Q: What does ωB97M-V/SMD//B3LYP-D4 give for the aqueous cleavage of the Si-O bond of Si(SiH3)3-OH (a cluster model of silicon) by F⁻ (1 M etchant, 3 more waters treated explicitly, associative channel) (remark: this method missed its lab check; rough, as its top isn't a saddle)?
A: The log10 of the pseudo-first-order Eyring rate constant per bond in s⁻¹ at 25 °C and 1 mol/L etchant is -1.7 and the common logarithm of the per-bond second-order rate constant k2 in L mol⁻¹ s⁻¹ (Eyring theory, 25 °C, infinite dilution) is -1.7.

Q: What does DLPNO-CCSD(T)/CBS//B3LYP-D4 plus ωB97M-V/SMD solvation give for the aqueous cleavage of the Si-C bond of SiF3-C2H5 (a cluster model of a low-k film, as made or after a plasma) by F⁻ (1 M etchant, 3 more waters treated explicitly, associative channel) (remark: this method missed its lab check; the change with temperature is unreliable)?
A: The log10 of the pseudo-first-order Eyring rate constant per bond in s⁻¹ at 80 °C and 1 mol/L etchant is -8.7.

Q: What does PBE0-D3(BJ)/SMD//B3LYP-D4 give for the aqueous oxidation of the Ge-Ge bond of GeH(GeH3)(OH)-GeH3 (a cluster model of germanium) by H2O2 with HF (3 further explicit waters, etchant at 1 mol/L, its parts already together, multistep oxidation) (remark: this method missed its lab check; the change with temperature is unreliable; ωB97M-V's barriers for Ge and SiGe are far above those from measured etch rates)?
A: The log10(k_Eyring/s⁻¹) per bond at 80 °C with 1 mol/L pre-associated etchant is -6.7.

Q: What does DLPNO-CCSD(T)/CBS//B3LYP-D4 plus ωB97M-V/SMD solvation give for the aqueous cleavage of the Si-O bond of Si(OH)2F-OSiH3 (a cluster model of SiO2) by H3PO4 (no further explicit waters, etchant at 1 mol/L, associative path) (remark: this method missed its lab check; the change with temperature is unreliable)?
A: The log10 of the pseudo-first-order Eyring rate constant per bond in s⁻¹ at 80 °C and 1 mol/L etchant is 1.4 and the log10 of the pseudo-first-order Eyring rate constant per bond in s⁻¹ at 160 °C and 1 mol/L etchant is 1.8.

Q: What does ωB97M-V/C-PCM//B3LYP-D4 give for OH⁻-induced splitting of SiF3-NHSi(CH3)3 (SiCN model cluster) at its Si–N bond under aqueous conditions (1 M etchant, 3 more waters treated explicitly, associative channel) (remark: this method missed its lab check; the change with temperature is unreliable; another path, with a much lower barrier, may be taken instead; ωB97M-V's Si-N barriers are far below those from measured etch rates)?
A: The log10 of the pseudo-first-order Eyring rate constant per bond in s⁻¹ at 80 °C and 1 mol/L etchant is 4.8.

Task: estimate the PBE0-D3(BJ)/SMD//B3LYP-D4 result for the aqueous cleavage of the Al-O bond of AlF2(H2O)-OAl(OH)2(H2O) (a cluster model of Al2O3) by HF (3 further explicit waters, etchant at 1 mol/L, a path on which the metal first binds the new group) (remark: this method missed its lab check; the change with temperature is unreliable; the metal has fewer neighbors than in many solids, so may react far more easily than its film; the metal may hold too few waters; ωB97M-V's barriers on metals are below measured ones; forms with a further bridge, which can be much lower, were left out).
Answer: log10 of the pseudo-first-order Eyring rate constant per bond in s⁻¹ at 80 °C and 1 mol/L etchant 7.8

Q: What does ωB97M-V/C-PCM//B3LYP-D4 give for the wet-chemical oxidation of the Ge-Si bond in SiGe (GeH(OH)2-SiH3 cluster) by F⁻-containing aqueous H2O2 (3 extra waters included explicitly, relative to the preassociated etchant at 1 M, multistep oxidation path) (remark: this method missed its lab check; the change with temperature is unreliable; ωB97M-V's barriers for Ge and SiGe are far above those from measured etch rates)?
A: The log10(k_Eyring/s⁻¹) per bond at 80 °C with 1 mol/L pre-associated etchant is 2.9.

Q: What does ωB97M-V/C-PCM//B3LYP-D4 give for the aqueous cleavage of the Si-Si bond of SiF3-Si(OH)3 (a cluster model of silicon) by OH⁻ (3 further explicit waters, etchant at 1 mol/L, associative path) (remark: this method missed its lab check; the change with temperature is unreliable)?
A: The log10 of the pseudo-first-order Eyring rate constant per bond in s⁻¹ at 80 °C and 1 mol/L etchant is 0.2.

Q: What does ωB97M-V/C-PCM//B3LYP-D4 give for the cleavage of the Sn–O bond in the tin-oxo resist model cluster Sn(OH)3-OSn(OH)2CH3 by aqueous HCl (3 extra explicit H2O, [preassociated etchant] = 1 M, via initial coordination of the entering group to the metal) (remark: this method missed its lab check; the change with temperature is unreliable; the metal has fewer neighbors than in many solids, so may react far more easily than its film; the metal may hold too few waters; ωB97M-V's barriers on metals are below measured ones; forms with a further bridge, which can be much lower, were left out)?
A: The log10(k_Eyring/s⁻¹) per bond at 80 °C with 1 mol/L pre-associated etchant is 7.6.

Q: What does LC-ωPBE-D3(BJ)/SMD//B3LYP-D4 give for the aqueous cleavage of the Sn-O bond of Sn(OH)3-OGa(OH)2(H2O) (a cluster model of an oxide of In, Ga, Zn or Sn, such as IGZO or ITO) by HF with H3O⁺ (3 extra explicit H2O, [preassociated etchant] = 1 M, via initial coordination of the entering group to the metal) (remark: this method missed its lab check; the change with temperature is unreliable; the metal has fewer neighbors than in many solids, so may react far more easily than its film; the metal may hold too few waters; ωB97M-V's barriers on metals are below measured ones; forms with a further bridge, which can be much lower, were left out)?
A: The log10(k_Eyring/s⁻¹) per bond at 80 °C with 1 mol/L pre-associated etchant is 4.1.

Q: What does PBE0-D3(BJ)/SMD//B3LYP-D4 give for HCl-mediated Ge–O bond scission in the SiGe model cluster Ge(SiH3)3-OH in water (1 M pre-complexed etchant, +3 explicit H2O, associative route) (remark: this method missed its lab check; the change with temperature is unreliable)?
A: The log10(k_Eyring/s⁻¹) per bond at 80 °C with 1 mol/L pre-associated etchant is 7.2.

Task: estimate the ωB97M-V/C-PCM//B3LYP-D4 result for the aqueous cleavage of the Si-O bond of Si(OSiH3)F2-OSiH3 (a cluster model of SiO2) by water (1 further explicit water, in pure water, associative path) (remark: this method missed its lab check; the change with temperature is unreliable).
Answer: log10 of the pseudo-first-order Eyring rate constant per bond in s⁻¹ at 80 °C in pure water -0.2 and log10 of the pseudo-first-order Eyring rate constant per bond in s⁻¹ at 160 °C in pure water 0.6

Q: What does PBE0-D3(BJ)/SMD//B3LYP-D4 give for Si–N bond cleavage in the silicon nitride cluster model Si(OH)F2-NHSiH3 by two HF molecules in aqueous solution (1 M pre-complexed etchant, +3 explicit H2O, associative route) (remark: this method missed its lab check; the change with temperature is unreliable; ωB97M-V's Si-N barriers are far below those from measured etch rates)?
A: The log10(k_Eyring/s⁻¹) per bond at 80 °C with 1 mol/L pre-associated etchant is 5.2.

Task: estimate the PBE0-D3(BJ)/SMD//B3LYP-D4 result for the aqueous cleavage of the Si-O bond of Si(C(CH3)3)(CH3)2-OSiH3 (a cluster model of a silylated oxide or low-k film) by water (3 additional explicit water molecules, pure water, direct pathway without an adduct) (remark: this method missed its lab check; the change with temperature is unreliable).
Answer: log10 of the pseudo-first-order Eyring rate constant per bond in s⁻¹ at 80 °C in pure water -12.1 and log10 of the pseudo-first-order Eyring rate constant per bond in s⁻¹ at 160 °C in pure water -9.1

Task: estimate the ωB97M-V/C-PCM//B3LYP-D4 result for Si–N bond cleavage in the silicon nitride cluster model Si(NHSiH3)(OH)2-NHSiH3 by two HF molecules in aqueous solution (1 M pre-complexed etchant, +3 explicit H2O, associative route) (remark: this method missed its lab check; the change with temperature is unreliable; ωB97M-V's Si-N barriers are far below those from measured etch rates).
Answer: log10(k_Eyring/s⁻¹) per bond at 80 °C with 1 mol/L pre-associated etchant 4.8

Q: What does LC-ωPBE-D3(BJ)/SMD//B3LYP-D4 give for the aqueous oxidation of the Ge-Ge bond of Ge(OH)2-Ge on an edge of a ten-atom cage cut from germanium and capped with H, as on a (100) face (a cluster model of germanium) by H2O2 (3 further explicit waters, etchant at 1 mol/L, one-step oxidation) (remark: this method missed its lab check; the change with temperature is unreliable; ωB97M-V's barriers for Ge and SiGe are far above those from measured etch rates)?
A: The log10 of the pseudo-first-order Eyring rate constant per bond in s⁻¹ at 80 °C and 1 mol/L etchant is -11.1.

Task: estimate the ωB97M-V/C-PCM//B3LYP-D4 result for the Si(OH)3-Si(SiH3)3 + HO2⁻ reaction in water (Si–Si bond oxidation, silicon cluster model) (3 extra explicit H2O, [etchant] = 1 M, multistep oxidation pathway) (remark: this method missed its lab check; the change with temperature is unreliable).
Answer: log10 of the pseudo-first-order Eyring rate constant per bond in s⁻¹ at 80 °C and 1 mol/L etchant 6.8

Task: estimate the r²SCAN-D4/SMD//B3LYP-D4 result for the aqueous cleavage of the Si-O bond of Si(OSiH3)(OH)2-OSiH3 (a cluster model of SiO2) by OH⁻ (6 further explicit waters, etchant at 1 mol/L, associative path) (remark: this method missed its lab check; the change with temperature is unreliable).
Answer: log10 of the pseudo-first-order Eyring rate constant per bond in s⁻¹ at 80 °C and 1 mol/L etchant 2.7

Task: estimate the LC-ωPBE-D3(BJ)/SMD//B3LYP-D4 result for In–P bond oxidation in In(OH)2(H2O)-PH2 (InP cluster model) by aqueous H2O2 (2 extra explicit H2O, [etchant] = 1 M, multistep oxidation pathway) (remark: this method missed its lab check; the change with temperature is unreliable; B3LYP-D4 and ωB97M-V disagree, so the saddle may be misplaced; the metal has fewer neighbors than in many solids, so may react far more easily than its film; the metal may hold too few waters; ωB97M-V's barriers on metals are below measured ones).
Answer: log10 of the pseudo-first-order Eyring rate constant per bond in s⁻¹ at 80 °C and 1 mol/L etchant -7.7

Q: What does r²SCAN-D4/SMD//B3LYP-D4 give for aqueous Si-Cl scission on post-halogen-etch Si (Si(SiH3)3-Cl cluster) with F⁻ as the attacking species (1 M etchant, 4 more waters treated explicitly, associative channel) (remark: this method missed its lab check; the change with temperature is unreliable; rough, as its top isn't a saddle)?
A: The log10 of the pseudo-first-order Eyring rate constant per bond in s⁻¹ at 80 °C and 1 mol/L etchant is 7.2.

Task: estimate the DLPNO-CCSD(T)/CBS//B3LYP-D4 plus ωB97M-V/SMD solvation result for the H3O⁺-promoted hydrolysis of the Si–N bond of the Si3N4 model cluster Si(OH)3-NHSiH3 in water (1 M etchant, 2 more waters treated explicitly, associative channel) (remark: this method missed its lab check; the change with temperature is unreliable; ωB97M-V's Si-N barriers are far below those from measured etch rates).
Answer: log10 of the pseudo-first-order Eyring rate constant per bond in s⁻¹ at 80 °C and 1 mol/L etchant 5.7 and log10 of the pseudo-first-order Eyring rate constant per bond in s⁻¹ at 160 °C and 1 mol/L etchant 5.4

Q: What does r²SCAN-D4/SMD//B3LYP-D4 give for the aqueous cleavage of the Si-O bond of Si(CH3)(OH)2-OSiH3 (a cluster model of a low-k organosilicate) by F⁻ (no further explicit waters, etchant at 1 mol/L, associative path) (remark: this method missed its lab check; the change with temperature is unreliable; with so few waters the barrier may be far off)?
A: The log10 of the pseudo-first-order Eyring rate constant per bond in s⁻¹ at 80 °C and 1 mol/L etchant is 7.5.

Task: estimate the LC-ωPBE-D3(BJ)/SMD//B3LYP-D4 result for Si-N bond scission by aqueous HF in Si(OH)3-NH2 (a model cluster for Si3N4) (1 additional explicit water molecule(s), etchant 1 mol/L, associative pathway) (remark: this method missed its lab check; the change with temperature is unreliable; another of the molecules may react from a side branch more easily; ωB97M-V's Si-N barriers are far below those from measured etch rates).
Answer: log10 of the pseudo-first-order Eyring rate constant per bond in s⁻¹ at 80 °C and 1 mol/L etchant 7.0

Task: estimate the LC-ωPBE-D3(BJ)/SMD//B3LYP-D4 result for Si(SiH3)F2-H + OH⁻ + N(CH3)4⁺ (aq), Si-H bond cleavage (Si cluster) (1 M pre-complexed etchant, +3 explicit H2O, associative route) (remark: this method missed its lab check; the change with temperature is unreliable; another path, with a much lower barrier, may be taken instead).
Answer: log10(k_Eyring/s⁻¹) per bond at 80 °C with 1 mol/L pre-associated etchant 2.7